{"compound": "YSc6S8", "space_group": "Fm-3m", "method": "r²SCAN", "root mean square Fermi speed [×10⁶ m/s]": 0.62, "coupling weighted logarithmic mean phonon energy [meV]": 20, "coupling weighted root mean square phonon energy [meV]": 23, "lambda times mean square phonon energy [meV²]": 230, "phonon energy below which half of lambda lies [meV]": 19, "highest phonon energy [meV]": 39}
{"compound": "KNd2CuS4", "space_group": "Cmcm", "system": "T/K = 300", "method": "r²SCAN", "lattice thermal conductivity within one 100 nm grain (a) [W/(m K)]": 2.3, "lattice thermal conductivity within one 100 nm grain (b) [W/(m K)]": 1.0, "lattice thermal conductivity within one 100 nm grain (c) [W/(m K)]": 1.2}
{"compound": "MnPS3", "space_group": "P-31m", "system": "T/K = 600", "method": "r2SCAN+rVV10", "median speed (heat carriers along the worst direction) [km/s]": 2.0, "median lifetime (heat carriers along the worst direction) [ps]": 14}
{"compound": "Te4O9", "space_group": "R-3", "system": "hole-type charge carriers", "method": "HSE06+SOC", "Seebeck coefficient at 900 K (doping 1e+18 per cm³) [μV/K]": 796, "Seebeck coefficient at 900 K (doping 1e+19 per cm³) [μV/K]": 598, "Seebeck coefficient at 900 K (doping 1e+20 per cm³) [μV/K]": 400, "Seebeck coefficient at 900 K (doping 1e+21 per cm³) [μV/K]": 202}